Calculated properties

Crystal, Space group, Functional, Theoretical band gap [eV]
C16H20CoN14, #2, HSE06, 3.65
CsKIrF6, #149, HSE06, 2.19
Pd9AuSb2, #123, r2SCAN, 0.00
Ba2PbOsO6, #2, HSE06, 0.57
AgNb13O33, C2, HSE06, 3.11
NiCo2SiO4, #8, HSE06, 0.96
Gd4IrCd, F-43m, r2SCAN, 0.00
SrTc2O8, #148, HSE06, 4.65
Ca2FePtO6, #12, HSE06, 0.38
Gd2H4Se, #166, HSE06, 2.11
LiNiPaO4, #74, r2SCAN+U, 3.07
Rb2IrBr2Cl4, #139, HSE06, 0.76
Hf2RuPt5, Pbam, r2SCAN, 0.00
Li3CuZr2S6, #12, HSE06, 1.39
Cs5LiFe2F12, #166, HSE06, 5.35
Mg5Cu6Zn, #71, r2SCAN, 0.00